BaLaTe4 (Pmma), (100) facet by r2SCAN → surface formation energy 0.2 J/m2
NbS2ICl (P-1), (11-1) surface by r2SCAN+rVV10 → surface formation energy 0.3 J/m2
Zr5Te (C2/m), (001) facet by r2SCAN → surface formation energy 1.0 J/m2
L12 VIr3, (221) facet by r2SCAN → surface formation energy 3.1 J/m2